DFT results

With PET-OMAD-S (machine-learned potential), we obtain for 4H-SiC [P6_3mc] (started as P63mc (form 1)) a ΔE (vs. R3m phase) of 1.15 meV atom⁻¹.